DFT results

Crystal; Symmetry; Case; Method; Remark; Result
amorphous Al2O3 with 7.2 OH/nm²; -; "reaction O-[C4H12NSi]* + MoOCl4 → O-MoOCl3* + [C4H12NSi]Cl at a full inhibitor layer of bis(dimethylamino)dimethylsilane (bound by SiMe2(NMe2)2 + H* → SiC4H12N* + C2H7N; 1.8 per nm²), less one molecule per cell,, surface cell area 1.11 nm²"; r²SCAN+rVV10; "an unconfirmed saddle; one patch of a glass that a learned potential made; other bonds change too; the slab has a lower form"; "reacting Si-Cl distance at the transition state 2.17 Å; reacting Mo-O distance at the transition state 1.80 Å; reacting Si-O distance at the transition state 2.07 Å; reacting Mo-Cl distance at the transition state 2.80 Å"
pair of neutral Nb and Sn atoms in vacuum; -; in the lowest electronic state located; scalar-relativistic r²SCAN; -; highest occupied orbital energy (2.4 Å apart) -4.27 eV
the Al vacancy on Al/Ru-terminated CsCl-type RuAl(211); -; ideal cut; RPBE; "the same calculation in r2SCAN missed its lab check on pure metals' adatoms; its lowest form is Ru vacancy plus Ru on Al's site; uses lower magnetic states in which it wasn't relaxed; this ideal face wouldn't be stable in equilibrium"; "migration barrier (along [01-1]) 2.33 eV; activation energy of diffusion, formation plus migration (along [01-1], stoichiometric crystal at 300 °C) 2.67 eV; migration barrier counted from the lowest metastable state on its path (along [01-1]) 1.47 eV"
reaction Ru(EtCp)(dmpd)* + O* → Ru(CH3C(CH)CHC(CH2)CH3)(EtCp)* + OH* on Ru(10-15); -; dmpd: 2,4-dimethylpentadienyl; rev-vdW-DF2; "this method missed its lab check; a lower minimum lies just before the saddle"; activation barrier from the separately adsorbed reactants 0.16 eV
Al–I bond scission on Al-terminated Al3Ta(110) (*Al(CH3CH(CH2)CH3)I2 → *Al(CH3CH(CH2)CH3)I + *I); -; -; optB88-vdW//rev-vdW-DF2; this method puts whole depositions too far uphill; reaction energy (each species adsorbed separately) 0.27 eV
hexagonal Ta3AlC2; No. 194; -; r²SCAN + SOC; not checked against measurements; "product ρλ of resistivity and mean free path (constant mean free path, along a) 111 ×10⁻¹⁶ Ω m²; product ρλ of resistivity and mean free path (constant mean free path, along c) 131 ×10⁻¹⁶ Ω m²; product ρλ of resistivity and mean free path (constant mean free path, averaged over directions) 117 ×10⁻¹⁶ Ω m²"
ion-pair production in the gas phase (e + SnH2I2 → SnH2I⁺ + I⁻ + e); -; -; PBE0-D3(BJ)//ωB97X-D3(BJ); not checked against measurements; thermochemical threshold energy at 0 K 7.25 eV
layer-doped t-HfO2 (P42/nmc, Zr cation fraction 25%, adjacent cation planes parallel to the polar phase's bc plane filled in succession); -; fully relaxed Hf24Zr8O64 supercell; r²SCAN+rVV10; not checked against measurements; mean optical permittivity 4.85